According to r2SCAN+D3(BJ), the ZnGePAs (010) surface [Cc, No. 9] (15.7 Å thin film) has a surface energy of 0.96 J/m².